Q: What does harmonic transition-state theory on RPBE//rev-vdW-DF2 give for *RuHF4 → *RuF4 + *H over Ru(0001) (remark: further bonds break past the saddle)?
A: The log₁₀ of the forward rate constant k_f (s⁻¹) at 200 °C is 12.0, the log₁₀ of the forward rate constant k_f (s⁻¹) at 300 °C is 12.2, the log₁₀ of the forward rate constant k_f (s⁻¹) at 400 °C is 12.4 and the log₁₀(k_−1/s⁻¹), reverse step, per site with θ = 1 for each reacting adsorbate, T = 300 °C is 9.9.

Q: What does ωB97X-D3(BJ) give for the transition state of the gas-phase oxidative addition Rh(acac)(cod) + SiH4 → RhH(SiH3)(acac)(cod) (singlet path; acac: acetylacetonate, cod: 1,5-cyclooctadiene)?
A: The imaginary-mode wavenumber (magnitude) is 65 cm⁻¹ and the sum of Hirshfeld charges on the atoms of the first reactant is 0.06 e.

Q: What does ωB97M-V/SMD//B3LYP-D4 give for the aqueous reaction between Si(OH)2(CH3)(OSi(OH)3) and H2O yielding Si(OH)3(CH3) plus Si(OH)4 (non-ionized species at 1 mol·L⁻¹ in pure water, solvent not modeled explicitly) (remark: checked against only a few measurements)?
A: The reaction Gibbs energy Δ_rG at 25 °C is 4.4 kJ mol⁻¹ and the E_el(products) − E_el(reactants) is 22.9 kJ mol⁻¹.

Q: What does CCSD(T)//PBE0-D3(BJ) give for the gas-phase reaction BMe2Et → BHMe2 + C2H4 (remark: not checked against measurements)?
A: The enthalpy of reaction at 298 K is 133.0 kJ mol⁻¹.

Task: estimate the ωB97M-V/SMD//B3LYP-D4 result for the SiH(OSiH3)2–OSiH3 molecule in water (bond at the dash intact, prior to any attack).
Answer: Wiberg bond index of the Si–O bond to the leaving group 0.73, IAO-derived charge of the silicon center 1.69 e, IAO-derived partial atomic charge on the O being displaced -1.02 e, HOMO energy -10.949 eV and LUMO eigenvalue (state may have diffuse character) 0.882 eV

Task: estimate the rev-vdW-DF2 result for HBr on the Si/Ti-terminated C54 TiSi2(131) surface (a < b < c setting) (remark: some starts fell apart, so it may be short-lived).
Answer: ΔE_ZPE,ads 0.03 eV, net QTAIM charge on the adsorbate -0.07 e, work function change upon adsorption at one adsorbate per 1.11 nm² -0.30 eV and highest unscaled harmonic adsorbate frequency ω_max 2213 cm⁻¹

Task: estimate the ωB97X-D3(BJ) result for the transition state of the gas-phase ligand exchange Ni(CH2CHCH2)Cp + Si2H6 → NiHCp + CH2CHCH2SiH2SiH3 (singlet reaction channel).
Answer: imaginary-mode wavenumber (magnitude) 154 cm⁻¹, additional inter-reactant Ni–Si bond distance 2.36 Å, Ni–Si Mayer BO (additional inter-reactant bond) 0.41 and sum of Hirshfeld charges on the atoms of the first reactant 0.06 e

Q: What does r2SCAN give for a Ga atom (bonded to 4 O; 3.71 Å from the defect) (the lower in shift of 2 such) at interstitial H (charge -1; as H on metal; nearest metals In at 1.9 Å, In at 1.9 Å, Zn at 3.0 Å, Ga at 3.3 Å and In at 3.4 Å) in amorphous In-Ga-Zn oxide (In:Ga:Zn = 2:2:1) (remark: not checked against measurements; a learned potential made the glass; usually not the lowest form at this charge; without the cell's charged background, about 0.2 eV higher per unit of positive charge; with the core hole its sign may differ)?
A: The initial-state contribution to the Ga 1s binding energy shift from the average over Ga atoms in the defect-free film is -0.22 eV and the initial-state Ga 1s core-level shift (CLS) from the same atom's binding energy in the pristine structure is -0.19 eV.